r2SCAN+rVV10 run on amorphous Al2O3 with 7.2 F per nm², surface Al atom (bonded to 4 O, and to Cl of the adsorbate; 3.1 Å below the adsorbate-free surface's top heavy atom) beside reacted HfCl4 (split into Cl3Hf (on F and O) and Cl (on Al)), coverage 0.90 per nm² (remark: one small patch, and a learned potential made the glass; the surface is metastable, as it has a lower form; other products may be lower) finished: shortest bond length Al-O = 1.79 Å, longest bond length Al-O = 1.86 Å, bond length Al-Cl (to the adsorbate) = 2.46 Å